compound & space group & case & observed & functional & remark & result \\
\hline
CaCdBr4 & P2/m, No. 10 & isolated sheet, 2 monolayers & - & PBE+D3(BJ) & - & CBM depth below vacuum 4.11 eV \\
CsKCd2Cl6 & Fm-3m, No. 225 & - & - & revPBE+D3(BJ) & - & shear modulus (VRH average) 15.78 GPa; E_VRH 40.57 GPa; maximum zone-centre phonon frequency ω_max of the modelled cell 292.9 cm⁻¹; ν (Hill average) 0.286; vL (polycrystal) 3.902 km s⁻¹; polycrystalline transverse sound velocity 2.137 km s⁻¹ \\
MoSSe & P-6m2, No. 187 & bismuth replacing molybdenum (next to 6 Se), substituted fraction x = 1/8 & - & vdW-DF-cx & doubtful: it includes the strain energy of another functional's geometry & substitution energy E_sub 5.71 eV \\
Sb2Se3 & - & neutral missing antimony atom (6-fold site) in a sheet, Se-rich limit, 30-atom supercell & - & DFT-r2SCAN & doubtful: it includes the strain energy of another functional's geometry & E_f 1.87 eV \\
NaLaNi4Si2 & P-6m2, No. 187 & neutral native sodium interstitial, relative to the pure elements, supercell of 32 atoms & - & MACE-MPA-0 (machine-learned potential) & - & E_f -0.14 eV \\
YNi2Si2 & I4/mmm, No. 139 & (100) slab, 7.9 Å thick layer & - & DFT-PBEsol & - & mean nearest-neighbour (NN) spacing 2.370 Å; z_max − z_min of the slab's atomic positions 6.166 Å; minimum interatomic distance 2.206 Å \\
Al5P2As3 & Cm, No. 8 & (010) slab, 4.0 Å thick layer & - & HSE03 & - & CBM depth below vacuum 3.57 eV \\
CsAg3Cl4 & Pm-3m, No. 221 & - & - & DFT-PBEsol & doubtful: the cell and its end members may not have kept one structure & enthalpy of mixing ΔH_mix from the Fm-3m end members CsCl and AgCl 265.5 meV/atom \\
ferrite (Fe) & - & (001) slab, 5.7 Å thick layer & - & DFT (LDA) & - & DOS near EF (about ±0.2 eV) 1.673 states/eV per atom; spin polarization near EF -60.58 %; largest single-site spin moment (m_max) 2.839 Bohr magnetons \\
GaSe & P-6m2 & - & smallest direct gap = 2.13 eV (ε, single crystal, 4.2 K, magneto-optical absorption) & PBE0@PBE & - & computed direct gap Eg,dir 2.195 eV \\
GaAlN2 & Pmc21, No. 26 & (010) slab, 10.9 Å thick layer & - & DFT-PBEsol & - & surface energy per unit area 1.83 J m-2 \\
TaWSi4 & C2/m, No. 12 & (100) slab, 8.0 Å thick layer & - & DFT-PBE & - & work function φ 4.32 eV \\
Sn2PbHgSeTe3 & Amm2, No. 38 & - & - & SevenNet-0 (machine-learned potential) & - & ΔEf -0.30 eV/atom \\
Ag5PS4ICl & Pm & - & - & DFT-PBEsol & - & mean atomic volume 21.7 Å³ per atom \\
rock-salt MgS & Fm-3m & - & - & DFT-r2SCAN & - & electron effective mass m* 0.35 m_e \\
Pd2Si & P31m, No. 157 & neutral missing silicon atom (site 2 of 2), 27 atoms/cell & - & DFT-PBE & - & mean outward displacement of first-shell atoms from the defect site -0.036 Å; greatest distance moved by any host atom 0.192 Å \\
Si2CGe & Pm, No. 6 & neutral missing germanium atom (site 1 of 2), relative to the pure elements, supercell of 32 atoms & - & DFT-PBE & doubtful: it includes the strain energy of another functional's geometry & E_f 0.84 eV \\
AlGa3As4 & Pm-3m, No. 221 & - & - & DFT-PBEsol & - & bulk modulus 85 GPa \\
GeSb2STe3 & R3m, No. 160 & isolated sheet, layer count 1 & - & DFT (LDA) & doubtful & CBM depth below vacuum 5.07 eV \\
Ca2Y2CAs2 & P-6m2, No. 187 & - & - & DFT-PBE & - & bulk modulus 59 GPa \\
Cd6S5Se & Cm, No. 8 & indium replacing cadmium (site 1 of 6), substituted fraction x = 1/18 & - & DFT-r2SCAN & - & computed widest gap in the density of states around EF 1.383 eV; computed occupied-unoccupied gap 0.000 eV \\
InAlS3 & R3c, No. 161 & - & - & PBE+D3 & doubtful: it includes the strain energy of another functional's geometry & ΔEf -0.94 eV/atom \\
PtNiAlAs & Pmn21, No. 31 & (100) slab, 5.6 Å thick layer & - & DFT-PBE & - & mean nearest-neighbour (NN) spacing 2.404 Å; z_max − z_min of the slab's atomic positions 4.033 Å; minimum interatomic distance 2.350 Å \\
CsMn2P2 & I4/mmm, No. 139 & (101) slab, 3.6 Å thick layer & - & DFT-PBEsol & - & mean nearest-neighbour (NN) spacing 2.455 Å; z_max − z_min of the slab's atomic positions 2.400 Å; minimum interatomic distance 2.202 Å \\